According to EAM (force field), a (001)-oriented PdNi₄Cu₄ surface (I4/mmm) (7.1 Å film) has a surface energy γ of 1.65 J m-2.
According to HSE06, CdFeC₂O₆ (R3̄) has a theoretical energy gap between occupied and unoccupied states of 3.303 eV and a maximum spin magnetic moment on a single atom of 3.706 μ_B.
At the PET-OMAD-S (machine-learned potential) level, Cd₃HgBeSTe₄ (Pm) shows a transverse acoustic velocity v_T in polycrystalline form of 1.608 km s⁻¹ and a θ_D^el of 173.5 K.
At the MACE-MPA-0 (machine-learned potential) level, Mn5Al (Cmmm) shows a volume per atom of 11.4 Å3/atom.
According to LDA, a neutral missing In atom (site 1 of 5) in In₅AlNP₅ (Cm) (24-atom cell) (remark: doubtful: the moment doesn't fit the electron count, so bands are partly filled on this k-mesh) has a net spin magnetisation per cell of 1.915 μ_B and a maximum spin magnetic moment on a single atom of 0.477 μ_B.
At the HSE06 level, a (110)-oriented MgWRh₂ surface (P4/mmm) (8.1 Å film) shows a work function Φ of 4.63 eV.
At the r2SCAN level, a Si-for-Ga substitution in Ti₂GaN (P6₃/mmc) (1 in 8) shows a density of states within about 0.4 eV of the Fermi energy of 0.415 states/eV per atom.
According to HSE06, a (100)-oriented Ca₂Pd₂Ag surface (Immm) (6.7 Å film) (remark: doubtful: it includes the strain energy of another functional's geometry) has a surface energy γ of 0.92 J m-2.
At the BEEF-vdW level, a neutral missing Pt atom (site 3 of 4) in Ta₂Pt₉Ni (P4/mmm) (24-atom cell) shows a density of states within about 0.4 eV of the Fermi energy of 0.752 states/eV per atom, a DOS spin polarization near E_F of -26.09 %, a net spin magnetisation per cell of 1.955 μ_B and a maximum spin magnetic moment on a single atom of 0.630 μ_B.
According to N12-SX, a (001)-oriented BaSr surface (I4₁/amd) (9.6 Å film) has a theoretical energy gap of 0.00 eV.
At the HSE06 level, the (110) surface of Ti4AlSb (C2/m) (10.2 Å film) shows a work function Φ of 2.94 eV.
At the r2SCAN level, Cr substituting for Mn in V3MnGa2C2 (P3m1) (1 in 4) shows a ΔE_sub of 0.18 eV.
According to HSE12, Mg5Pt20Zn13Sn2 (I4) (close pair) (remark: doubtful: it includes the strain energy of another functional's geometry) has a pair binding energy (negative = bound) of 0.214 eV.
According to r2SCAN+rVV10, a (112̄0)-oriented CsMnBiCl₆ surface (P312) (6.8 Å film) has a maximum spin magnetic moment on a single atom of 4.403 μ_B.
According to HSE06, a (010)-oriented MgPdGa surface (Pnma) (8.3 Å film) has a theoretical energy gap of 0.00 eV.
At the PBEsol level, a Ge-for-Si substitution in MgSiO₃ post-perovskite (1 in 6) shows a theoretical largest spacing between adjacent energy levels near the Fermi level of 4.316 eV and a theoretical energy gap between occupied and unoccupied states of 4.316 eV. Measurements on undoped MgSiO3 (enstatite, Pbca) find a band gap of 8.8 eV (300 K, normal-incidence specular reflectance).
At the mBEEF level, a thin (001)-oriented layer of Pd₂Ni (about 12 Å thick ({110} on the underlying cubic axes)) shows a total magnetic moment per atom of 0.56 μ_B/atom.
At the r2SCAN level, the (110) surface of FrRbMnF6 (F-43m) (12.5 Å film) shows a total magnetic moment per atom of 0.33 μ_B/atom.
According to r2SCAN+SOC, an As-for-Te substitution (next to 1 Sn, 1 Ti and 1 Zr) in Zr₂TiSnTe₈ (P2/m) (1 in 16) has a density of states within about 0.4 eV of the Fermi energy of 0.406 states/eV per atom.
According to r2SCAN, a Se-for-Cl substitution (next to 2 Cd and 2 Sr) in SrPbCdO₂Cl₂ (Cm) (1 in 8) has a ΔE_sub of 2.67 eV.
According to BEEF-vdW, a neutral missing Co atom (next to 9 Co and 3 Fe) in FeCo₃ (R3̄m) (36-atom cell) has a density of states within about 0.4 eV of the Fermi energy of 1.098 states/eV per atom, a DOS spin polarization near E_F of -57.04 %, a net spin magnetisation per cell of 64.7 μ_B and a maximum spin magnetic moment on a single atom of 2.470 μ_B.
According to AM05, a Cd-for-Mg substitution in B3 MgSe (1 in 27) (remark: doubtful: it includes the strain energy of another functional's geometry) has a ΔE_sub of 1.28 eV.
At the PBEsol level, a (010)-oriented Au₄Cu₂Zn₃ surface (C2/m) (3.8 Å film) shows a surface energy γ of 1.29 J m-2.
According to HSE06, a (100)-oriented CaCuSn surface (P4/nmm) (4.4 Å film) has a theoretical energy gap of 0.00 eV.
At the r2SCAN level, a (110)-oriented YbAu₂ surface (I4/mmm) (7.8 Å film) shows a theoretical energy gap of 0.00 eV.
According to r2SCAN, a (100)-oriented Ru₃CoAl₄ surface (I4/mmm) (8.3 Å film) has a work function Φ of 4.76 eV.
According to HSE06+D3(BJ), a neutral Ga-on-Se antisite defect (site 2 of 3) in Ga₂SeS (Cm) (36-atom cell) has a theoretical largest spacing between adjacent energy levels near the Fermi level of 1.075 eV and a theoretical energy gap between occupied and unoccupied states of 0.000 eV.
At the r2SCAN level, a Li-for-Pd substitution (site 2 of 2) in D024 TiPd₃ (1 in 36) shows an a-axis length of 5.504 angstrom, a unit-cell parameter c of 8.998 angstrom, a ⟨d⟩ from the doped site to its 12 NNs of 2.742 angstrom and a volume change per atom of -0.175 %.
According to HSE06, the (001) surface of monoclinic NaSbS2 (C2/c) (11.3 Å film) has a surface energy γ of 0.17 J m-2.
According to r2SCAN, Sr2InSn (P21/m) has a density of states within about 0.4 eV of the Fermi energy of 0.489 states/eV per atom.
At the PBEsol level, Rh₄Ni (I4/mmm) shows a density of states within about 0.2 eV of the Fermi energy of 1.491 states/eV per atom.
According to HSE06, a (110)-oriented Fe₂PtPdNi₂ surface (P4/mmm) (5.6 Å film) (remark: doubtful) has a DOS spin polarization near E_F of -29.83 %.